Computed values

With r²SCAN, we obtain for oxygen interstitial (O_i) in a-In-Ga-Zn-O with In:Ga:Zn = 1:1:2 (where the defect of charge 0 is a peroxide species, first O coordinated to Ga at 1.89 and 1.97 Å, second to Zn at 2.10 Å and In at 2.14 Å) (remark: a learned potential made the glass; not checked against measurements, and a related check on crystals missed; a single hole may be bound too weakly; one site in one model; includes a lasting rearrangement of the glass; a lower form of another sort isn't counted; the holes would rather be in the valence band) a transition level below conduction band (-1/-2) of 1.41 eV and a transition level above valence band (-1/-2) of -0.01 eV. Calculations on an O vacancy holding one H in amorphous In-Sn oxide (In:Sn = 9:1) (mean over sites) with DD-PBE0 (remark: a learned potential made the glass; not checked against measurements; some of its traps are shallow in r2SCAN, and may ionise in a larger cell; leaves out sites that trap nothing; at some sites another trap is over 1 eV lower) yield a transition level below conduction band (+1/-1) of -1.33 eV and a transition level below conduction band (+1/-1, after any downhill hop at each charge) of -1.37 eV. Calculations on substitutional N at the O site in amorphous InGaZnO4 (replacing O at a site with unrelaxed neighbours Ga at 1.92 Å, Zn at 2.00 Å, Ga at 2.11 Å, In at 2.25 Å) with r²SCAN (remark: a learned potential made the glass; not checked against measurements, and a related check on crystals missed; a single hole may be bound too weakly; one site in one model; includes a lasting rearrangement of the glass) yield a transition level below conduction band (0/-1) of 0.90 eV and a transition level above valence band (0/-1) of 0.40 eV. Calculations on N on O's site in amorphous Ga-Zn oxide (Ga:Zn = 1:2) (at an O site originally bonded to Ga at 1.86 Å, Ga at 1.88 Å, Zn at 1.96 Å) with HISS (remark: a learned potential made the glass; not checked against measurements, and a related check on crystals missed; one site in one model) yield a transition level below conduction band (+1/-1) of 1.82 eV and a transition level above valence band (+1/-1) of 1.84 eV. With HSE, we obtain for amorphous gallium zinc oxide (5:1 Ga:Zn) with one O replaced by F (O site originally coordinated by two Ga at 1.81 and 1.92 Å and one Zn at 2.02 Å) (remark: a learned potential made the glass; not checked against measurements; one site in one model; the ion has left its site, so it's more like an interstitial near a neutral vacancy) a transition level below conduction band (+1/-1) of -0.39 eV. Calculations on interstitial O in amorphous In-Ga-Zn oxide (In:Ga:Zn = 4:2:3) (at a site where it rests at charge 0 as a peroxide ion, with O bonded to In at 2.14 Å, In at 2.25 Å, In at 2.34 Å, and O bonded to In at 2.15 Å) with r²SCAN (remark: a learned potential made the glass; not checked against measurements, and a related check on crystals missed; a single hole may be bound too weakly; one site in one model) yield a transition level below conduction band (0/-1) of 0.25 eV and a transition level above valence band (0/-1) of 0.88 eV. Calculations on oxygen interstitial defect in a-In-Ga-O, In/Ga = 1/5 (where at net charge 0 the defect is a peroxide dumbbell, its two O ends bound to Ga at 2.00/2.09 Å and 1.87/1.99 Å respectively) with DD-PBE0 (remark: a learned potential made the glass; not checked against measurements, and a related check on crystals missed; a single hole may be bound too weakly; one site in one model) yield a transition level below conduction band (-1/-2) of 2.49 eV and a transition level above valence band (-1/-2) of 1.89 eV. With HSE, we obtain for Cl on O's site in amorphous In-Ga-Zn oxide (In:Ga:Zn = 3:1:1) (at an O site originally bonded to Ga at 1.83 Å, In at 2.07 Å, In at 2.20 Å) (remark: a learned potential made the glass; not checked against measurements; one site in one model; one of its charges may have a lower form; includes a lasting rearrangement of the glass) a transition level below conduction band (+1/-1) of -1.41 eV. With HSE, we obtain for V_O in a-In-Ga-O (In:Ga = 3:1) (average of 3 sites, O surrounded by 1 In + 2 Ga) (remark: a learned potential made the glass; not checked against measurements; the RPA puts such levels lower in energy; leaves out sites that trap nothing; some of its traps are shallow in r2SCAN, and may ionise in a larger cell) a transition level below conduction band (+2/0) of -0.62 eV and a transition level below conduction band (+2/0, after any downhill hop at each charge) of -0.53 eV. Calculations on N occupying the oxygen site in amorphous 3:1:2 In-Ga-Zn oxide (host O site with Zn/In/Zn/In neighbours originally at 1.93/2.17/2.22/2.26 Å) with HISS (remark: a learned potential made the glass; not checked against measurements, and a related check on crystals missed; a single hole may be bound too weakly; one site in one model; includes a lasting rearrangement of the glass) yield a transition level below conduction band (+1/0) of 1.08 eV and a transition level above valence band (+1/0) of 1.79 eV. Calculations on amorphous gallium zinc oxide (1:1 Ga:Zn) with one O replaced by N (O site originally coordinated by two Ga at 1.85 and 1.89 Å and one Zn at 1.97 Å) with HSE (remark: a learned potential made the glass; not checked against measurements, and a related check on crystals missed; a single hole may be bound too weakly; one site in one model) yield a transition level below conduction band (+1/0) of 1.70 eV and a transition level above valence band (+1/0) of 1.13 eV. With r²SCAN, we obtain for hydrogen interstitial (H_i) in a-In-Hf-Zn-O with In:Hf:Zn = 3:1:2 (145-atom cell, configuration 2) (remark: a learned potential made the glass; not checked against measurements; the RPA puts such levels lower in energy) a transition level below conduction band (+1/-1, between each charge's most stable site, counting only the hydride at -1) of -0.85 eV. With HSE, we obtain for an O vacancy in amorphous Ga-Sn-Zn oxide (Ga:Sn:Zn = 1:2:4) (mean over sites) (remark: a learned potential made the glass; not checked against measurements; the RPA puts such levels lower in energy; some of its traps are shallow in r2SCAN, and may ionise in a larger cell) a transition level below conduction band (+2/0) of -0.02 eV, a transition level below conduction band (+2/0, after any downhill hop at each charge) of -0.03 eV and a transition level below conduction band (+2/0, with both charges kept at one site) of 0.19 eV. With DD-PBE0, we obtain for interstitial O in amorphous In-Ga-Zn oxide (In:Ga:Zn = 2:1:3) (at a site where it rests at charge 0 as a peroxide ion, with O bonded to Zn at 2.01 Å, Ga at 2.13 Å, Zn at 2.39 Å, and O bonded to Zn at 1.98 Å, Zn at 2.09 Å, In at 2.50 Å) (remark: a learned potential made the glass; not checked against measurements, and a related check on crystals missed; one site in one model; includes a lasting rearrangement of the glass) a transition level below conduction band (0/-2) of 0.74 eV and a transition level above valence band (0/-2) of 2.15 eV. With HISS, we obtain for hydrogen interstitial defect in a-In-Ta-O, In/Ta = 5/1 (averaged over sites) (remark: a learned potential made the glass; not checked against measurements; single trapped electrons weren't searched, and may be lower in hybrids) a transition level below conduction band (+1/-1, counting only the hydride at -1) of -0.48 eV. With HISS, we obtain for V_O in a-In-Sc-O (In:Sc = 5:1) (averaged over sites) (remark: a learned potential made the glass; not checked against measurements; leaves out sites that trap nothing; at some sites another trap is over 1 eV lower) a transition level below conduction band (+2/0) of -0.18 eV, a transition level below conduction band (+2/0, after any downhill hop at each charge) of -0.33 eV and a transition level below conduction band (+2/0, with both charges kept at one site) of 0.12 eV.